{"formula": "tetragonal PdCu2", "sg": "#139", "case": "(001) facet, 8.9 Å film", "xc": "LDA", "remark": "doubtful", "work function [eV]": 4.78}
{"formula": "tetragonal La2PdCu3As4", "sg": "#115", "case": "Cu_La^{×}, 30-atom cell, from the pure elements", "xc": "PBEsol", "formation energy [eV]": 4.73}
{"formula": "orthorhombic Zr2AuB2", "sg": "#65", "case": "Hf_Zr, 1 in 12", "xc": "HISS", "density of states within about 0.4 eV of the Fermi level [states/eV per atom]": 0.350}
{"formula": "Ti3RuPd4", "sg": "P4/mmm", "case": "(110) surface, 9.0 Å film", "xc": "r²SCAN", "work function [eV]": 4.46}